First-principles data

With GGA-PBE, we obtain for ordered Mg<sub>2.5</sub>Zn<sub>0.5</sub>Ga<sub>0.5</sub>Al<sub>1.5</sub>O<sub>6</sub> in Cm, no. 8 a mean distance from Zn to its 4 nearest neighbours of 1.977 Å and a mean distance from Mg to its 4 nearest neighbours of 1.962 Å.
With r²SCAN, we obtain for ordered Mg<sub>0.5</sub>Zn<sub>0.5</sub>Cl<sub>2</sub> in Pc, no. 7 a mean distance from Zn to its 4 nearest neighbours of 2.274 Å and a mean distance from Mg to its 4 nearest neighbours of 2.347 Å.
With GGA-PBE, we obtain for ordered Zn<sub>0.5</sub>Cd<sub>0.5</sub>SnO<sub>3</sub> in Cm, no. 8 a mean distance from Zn to its 4 nearest neighbours of 2.003 Å and a mean distance from Cd to its 4 nearest neighbours of 2.241 Å.
Calculations on ordered Cd<sub>0.25</sub>Mg<sub>0.25</sub>Zn<sub>0.5</sub>S<sub>0.75</sub>Se<sub>0.25</sub> in Cm, no. 8 with r²SCAN yield a mean distance from Zn to its 4 nearest neighbours of 2.383 Å and a mean distance from Mg to its 4 nearest neighbours of 2.468 Å.
With GGA-PBEsol, we obtain for ordered Mg<sub>0.25</sub>Zn<sub>0.75</sub>SiN<sub>2</sub> in P1, no. 1 a mean distance from Zn to its 4 nearest neighbours of 2.040 Å.
With GGA-PBEsol, we obtain for ordered Mg<sub>0.75</sub>Zn<sub>0.125</sub>Cd<sub>0.125</sub>O in Cm, no. 8 a mean distance from Zn to its 4 nearest neighbours of 1.996 Å and a mean distance from Cd to its 4 nearest neighbours of 2.161 Å.
Calculations on ordered Mg<sub>0.25</sub>Zn<sub>0.75</sub>O in Pm, no. 6 with r²SCAN yield a mean distance from Zn to its 4 nearest neighbours of 1.979 Å.
With GGA-PBEsol, we obtain for ordered ZnS<sub>0.75</sub>Se<sub>0.25</sub> in Cm, no. 8 a mean distance from Zn to its 4 nearest neighbours of 2.352 Å.
With GGA-PBE, we obtain for ordered Mg<sub>0.25</sub>Zn<sub>0.75</sub>Ge<sub>0.5</sub>Si<sub>0.5</sub>N<sub>2</sub> in P1, no. 1 a mean distance from Zn to its 4 nearest neighbours of 2.076 Å.
With r²SCAN, we obtain for CaCd<sub>2</sub>Mg<sub>2</sub>O<sub>6</sub>Zn in Cm, no. 8 a mean distance from Zn to its 4 nearest neighbours of 2.011 Å and a mean distance from Ca to its 4 nearest neighbours of 2.203 Å.
With GGA-PBEsol, we obtain for the magnesium zinc copper oxide Mg<sub>2</sub>ZnCuO<sub>4</sub> in Pm, no. 6 a mean distance from Zn to its 4 nearest neighbours of 1.967 Å and a mean distance from Cu to its 4 nearest neighbours of 1.972 Å.
Calculations on Cd<sub>2</sub>HgMgO<sub>6</sub>Zn<sub>2</sub> in Cm, no. 8 with GGA-PBEsol yield a mean distance from Zn to its 4 nearest neighbours of 1.997 Å and a mean distance from Hg to its 4 nearest neighbours of 2.254 Å.